Simulation summary

transition-state theory on r2SCAN+rVV10 predicts that (cyclopentadienyl)tris(dimethylamido)hafnium adsorbed on a full inhibitor layer of butylamine (bound by BuNH2 + OH* → C4H10N* + H2O; 4.2 per nm²) on amorphous HfO2 with 6.7 OH/nm² (1.19 nm² supercell) (remark: not checked against measurements; one patch of a glass that a learned potential made; with estimated vibrations) has an Arrhenius desorption activation energy of the intact molecule at 250 °C of 0.73 eV, a log₁₀ of the Arrhenius prefactor for desorption of the intact molecule, in s⁻¹, at 250 °C of 19.1, a common logarithm of k_des in s⁻¹ for the molecularly adsorbed species leaving intact at 150 °C of 10.4 and a common logarithm of k_des in s⁻¹ for the molecularly adsorbed species leaving intact at 250 °C of 12.1.
r2SCAN+rVV10 predicts that the reaction Si-N + HF → Si-F + H-N of one molecule with one Si-N bond in amorphous-phase Si2N2O (product state at one 1.75 Å bond chosen for a low-energy transition state, attacked Si bonded to 4 N, leaving N bonded to 3 Si at 115° and 154° to that bond) (remark: a learned potential made the glass; the attacked bond doesn't fully break) has a Si(attacked)–N(leaving) distance of 1.96 Å, a Si(attacked)–F(molecule) distance of 1.82 Å, a r(F_mol···H_transferred) of 1.75 Å and a distance of the transferred hydrogen atom from the leaving nitrogen atom of 1.03 Å.
scalar-relativistic LDA gives the He + Cr system (two neutral atoms in free space) (lowest-lying state found, measured from the free-atom dissociation limit) (remark: not checked against measurements) an interaction energy at a separation of 0.6 Å of 73.34 eV, an interaction energy at a separation of 0.7 Å of 45.76 eV, an interaction energy at a separation of 0.8 Å of 29.24 eV, an interaction energy at a separation of 0.9 Å of 18.42 eV, an interaction energy at a separation of 1 Å of 11.54 eV and an interaction energy at a separation of 1.1 Å of 7.239 eV.
r2SCAN+rVV10 predicts that the reaction OH* + aniline → NHPh* + H2O on amorphous SiO2 with 4.1 OH/nm² (1.45 nm² supercell) (remark: one patch of a glass that a learned potential made; the slab has a lower form) has a r(Si–N) for the bond formed, product structure of 1.73 Å and a r(H–O) for the bond formed, product structure of 0.98 Å.